Calculated properties

hafnium oxide (Pca21), Ti_Hf-H_i associate, charge +2, spin 1/2, about C1 symmetry, nucleus: Hf with 7 O at 2.11 to 2.22 Å, 2.16 Å from the atom with the most spin / HSE06 (remark: the electron may be partly the host's own) / net unpaired spin inside the atomic Voronoi polyhedron -0.006 electrons / site-projected net spin of p character (PAW sphere) -0.001 electrons / d-orbital spin population in the atom's PAW sphere -0.006 electrons
wet-etch step in which H3PO4 in water breaks the Si-N bond of the SiCN cluster model Si(OH)3-N(CH3)SiH3, 3 further explicit waters, etchant at 1 mol/L, associative path / ωB97M-V/C-PCM//B3LYP-D4 (remark: this method missed its lab check; a structure keeps a stray imaginary mode) / G(TS2) − G(separated reactants) for the Si–N bond-breaking step at 25 °C 5.7 kJ mol⁻¹
acid (H3O⁺) hydrolysis of the Zr–O bond of the Zr silicate cluster model ZrF3–OSi(OH)3 in water, 3 further explicit waters, etchant at 1 mol/L, hydrolysis / PBE0-D3(BJ)/SMD//B3LYP-D4 (remark: this method missed its lab check; B3LYP-D4 and ωB97M-V disagree, so the saddle may be misplaced; the metal has fewer neighbors than in many solids, so may react far more easily than its film; the metal may hold too few waters; ωB97M-V's barriers on metals are below measured ones; forms with a further bridge, which can be much lower, were left out) / largest free energy barrier at 25 °C measured from the reactants or any preceding minimum 26.0 kJ mol⁻¹ / decadic logarithm of the Eyring–Polanyi rate per bond in s⁻¹ at 25 °C with etchant at 1 mol dm⁻³ 8.2
hafnium (P63/mmc), interstitial Ir (Ir_i) diffusion / PBEsol on r2SCAN geometries (remark: not checked against measurements; a lower path may be missing; activation energies built on it missed their lab check) / activation energy for migration in three dimensions 0.20 eV
the reaction Ni(EtCp)2* → Ni(EtCp)* + (EtCp)* on Ni(111) / r2SCAN+rVV10//rev-vdW-DF2 (remark: this method puts whole depositions too far uphill) / reaction energy with each species adsorbed separately -1.74 eV
single W adatom on the Cu(111) surface alloy with 25 at.% Cr in the outermost layer / r2SCAN+rVV10 (remark: this method missed its lab check on metal adatoms; functionals disagree on its spin; the added element's arrangement is assumed) / adsorption energy referenced to the isolated gas-phase atom (negative if bound) -4.125 eV
polar orthorhombic (Pca21) HfO2 with Y on 6.25% of the cation sites and compensating vacancies on 1.56% of the O sites, (111) film at -2% biaxial strain, one quasi-random Hf30Y2O63 cell, uniform polarization reversal with oxygen crossing the cation planes, through Pbcm / HSE06 on r2SCAN+rVV10 geometries / calculated bandgap energy (at the transition state) 4.79 eV
decomposition of surface-bound SiBr2I2 to surface-bound SiBr2I and I on Si-terminated ZrSi2(021) (c < a < b) / harmonic transition-state theory on optB88-vdW//rev-vdW-DF2 (remark: the same calculation in rev-vdW-DF2 missed its lab check on barriers) / log10 k_f(200 °C) in s⁻¹ 12.4 / log10 k_f(300 °C) in s⁻¹ 12.4 / log10 k_f(400 °C) in s⁻¹ 12.4 / log10 of the reverse reaction rate per site in s⁻¹ at unit coverages and 300 °C -2.1 / log10 of the reactive sticking coefficient at 300 °C 0.0
homogeneous gas reaction HfI4 + SiF2 → Hf(SiF2I)I3 (bond insertion) / r2SCAN-D4//ωB97X-D3(BJ) (remark: the same calculation in ωB97M-V missed its lab check on transition metals' reaction enthalpies; the bond is only partly broken in the product) / ΔH_r(T = 298 K) -54.1 kJ mol⁻¹
WC (P-6m2), Ge on W's site, rich limits set by the pure elements or spontaneous vacancies, ignoring other compounds / PBEsol on r2SCAN geometries (remark: not checked against measurements) / heat of solution of bulk germanium at the W-rich limit 5.39 eV / heat of solution of bulk germanium at the C-rich limit 4.90 eV
silicon carbide (P63mc), primary C recoil, 4H polytype, on one of the polytype's inequivalent sites, bonded to 4 Si, 192-atom cell at 0 K, kicked along [0.01 0.04 -0.05 1], 69° from pointing at a bonded neighbour, on a line that passes 0.1 Å from the Si atom 3.1 Å ahead, one trajectory after a recoil of 67.5 eV / r2SCAN molecular dynamics / distance of the primary knock-on atom (PKA) from its initial position at 24.01 fs 0.70 Å / distance of the primary knock-on atom (PKA) from its initial position at 35.81 fs 0.90 Å / distance of the primary knock-on atom (PKA) from its initial position at 53.39 fs 1.79 Å / distance of the primary knock-on atom (PKA) from its initial position at 80.73 fs 1.61 Å / distance of the primary knock-on atom (PKA) from its initial position at 121 fs 1.10 Å / distance of the primary knock-on atom (PKA) from its initial position at 181.81 fs 0.21 Å
alpha-quartz SiO2 (P3221), C on Si's site next to interstitial K, in its lowest form at each charge / HSE06 (remark: the supercell may bias an open shell's anisotropy; not checked against measurements) / minimum principal component of the elastic dipole tensor for q = 0 (positive = expansive) -5.0 eV / middle principal value of the elastic dipole tensor P_ij at q = 0 (positive = expands the crystal) 4.2 eV / P_1 in the 0 charge state (elastic dipole principal values ordered P_1 ≥ P_2 ≥ P_3, positive for dilatation of the crystal) 16.5 eV
zinc-blende gallium arsenide (F-43m), O_As-H_i associate, net spin 0 μB at charge +2 and 1 μB at charge +1 / HSE06 (remark: one charge is never the lowest (negative U); such values missed their lab check) / reorganisation energy λ for q = +2, starting at the q = +1 equilibrium geometry 0.56 eV / reorganisation energy λ for q = +1, starting at the q = +2 equilibrium geometry 0.53 eV
amorphous oxide of Ga and Zn in the atomic ratio 2:1, O atom (bonded to 3 Ga; 3.63 Å from the defect) at interstitial H (charge +1; as a hydroxyl; nearest metals Ga at 2.4 Å, Zn at 2.4 Å, Ga at 2.6 Å, Ga at 3.1 Å and Ga at 3.3 Å) / LAK on r2SCAN geometries (remark: such values missed their lab check; a learned potential made the glass) / nuclear quadrupole coupling constant C_Q of ¹⁷O 5.08 MHz
shorted metal-ferroelectric-metal structure of Pca2_1 Hf0.5Zr0.5O2(001) with W(110) as top and bottom electrodes, 8 cation planes thick, ordered alloy, bcc W strained to fit the film, abrupt single-domain model, polarization counted from cubic fluorite, with 1/2 O added for each outermost cation at its top interface, at the top electrode / PBEsol on r2SCAN+rVV10 geometries (remark: the same calculation in r2SCAN+rVV10 missed its lab check; includes any change in the interface's bonding) / Φ_n(P away from electrode) − Φ_n(P toward electrode) 0.13 eV
NH3 on C6H6/Mo(321) at a precoverage of 1.2 C6H6/nm², 1.67 nm² cell / rev-vdW-DF2 / adsorbate net charge from Bader charge analysis 0.03 e / change in work function due to adsorption -0.35 eV / highest-frequency harmonic mode of the adsorbate 3430 cm-1
HCHO* → HCO* + H* on Ir(111) already carrying 7.8 × 10¹⁴ CO/cm², 1.03 nm² cell / harmonic transition-state theory on optB88-vdW//rev-vdW-DF2 (remark: the same calculation in rev-vdW-DF2 missed its lab check on clean surfaces' barriers; the layer rearranges into a higher form than its reference, and a lower one may exist; any barrier to entering the layer is left out; the saddle is mainly another motion than the bond's breaking) / log10 of the reactive uptake coefficient at 300 °C, excluding site blocking by the layer -0.9
Al(C2H5)F/D0_23-ZrAl3(110) (Al-terminated) / rev-vdW-DF2 / intra-adsorbate Al–F bond length 1.87 Å
bilayer of boron phosphide on WSSe (S-W-Se from the bottom) midway between AbA Bc and AbA Ca stacking, sites lettered from the bottom, anions in capitals, strained to a common lattice / optB86b-vdW (remark: not checked against measurements; sensitive to the choice of valence shells) / ΔE relative to AbA Bc stacking 30.83 meV per unit cell / interlayer distance between facing atomic planes 3.555 Å
fluorinated α-Al2O3(0001) with 15.3 bridging F per nm², recoil ejection of Al from the surface, kick along the outward normal to the Al atom, which has 6 Al-O bonds to the surface and lies 2.89 Å below the highest atom, 1.37 nm² cell at 0 K, one trajectory after a recoil of 16.96 eV, the departing fragment being the kicked atoms with any ligands that hung on them, less any that have broken away / r2SCAN molecular dynamics / force pulling the departing fragment back at t = 4.99 fs 5.56 eV/Å / force pulling the departing fragment back at t = 10.42 fs 3.07 eV/Å / force pulling the departing fragment back at t = 15.25 fs 2.89 eV/Å / force pulling the departing fragment back at t = 21.46 fs 4.89 eV/Å / force pulling the departing fragment back at t = 28.59 fs 7.33 eV/Å / force pulling the departing fragment back at t = 36.37 fs 5.35 eV/Å
clean TiN(100), W atom (in F4W; bonded to 4 F, and to N and 2 Ti of the surface) of the adsorbed product of the step WF5* → WF4* + F* (earlier: WF6 dissociates at its bond to F), coverage 0.86 per nm² / r2SCAN ΔSCF on r2SCAN+rVV10 geometries (remark: its lab check passed, but had no case like this; its calibration, in a metal, may not carry over; the product may have lower forms; less sure for a transition metal in a compound) / W 4f7/2 core-level binding energy (CLBE, Fermi-level reference, aligned to one measured peak) 32.19 eV
elementary step CH2NCH2* → CH2NCH* + H* on the Al/Cu-terminated η2-CuAl(001) surface, with cell axes ordered b < c < a / harmonic transition-state theory on r2SCAN+rVV10//rev-vdW-DF2 (remark: the same calculation in rev-vdW-DF2 missed its lab check on barriers; only an estimate, as no saddle converged) / log10 k_f(200 °C) in s⁻¹ 4.4 / log10 k_f(300 °C) in s⁻¹ 5.9 / log10 k_f(400 °C) in s⁻¹ 7.0 / log10 of the reverse reaction rate per site in s⁻¹ at unit coverages and 300 °C 9.8
substrate-free Hf0.5Zr0.5O2 film with a thickness of 8 cation layers, cut parallel to the (011) plane of the polar Pca21 crystal, polar axis c, Hf and Zr in alternate planes, with 1 × (O added as a peroxide) on each face per 37 Å² cell, faces named by its polarization as cut / r2SCAN+rVV10 (remark: not checked against measurements; the film left that phase as it relaxed, and what it became depends on the search) / layer-averaged bond length for cation layer 7 (layer 1 at the positive polar face) 2.161 Å / layer-averaged bond length for cation layer 8 (layer 1 at the positive polar face) 2.086 Å
Ru (P63/mmc), adsorbed atomic B on the (0001) surface, unreconstructed, with the B step (close-packed, with a triangular microfacet), on the vicinal (01-19) surface with terraces 10.5 Å wide on average, between A and B steps in turn, one B per 8.1 Å of step, with B at the step, in an hcp hollow, bonded to 1 Ru of the step's edge and 2 Ru of the terrace / GGA-PBEsol (remark: not checked against measurements; on a coarse k-mesh; may be a saddle) / energy above the most favorable binding site at the step 0.50 eV